{"formula": "monoclinic HfO2", "case": "Ca-Cu pair (Ca_Hf–Cu_i), charge +2, spin 1/2, about C1 symmetry, nucleus: Ca with 7 O at 2.18 to 2.39 Å and 1 Cu at 2.56 Å, part of the defect, 2.37 Å from the atom with the most spin", "xc": "DD-PBE0 on HSE06 geometries", "eQV_zz/h for ⁴³Ca [MHz]": -2.50, "atomic spin population (Voronoi partitioning) [electrons]": 0.007}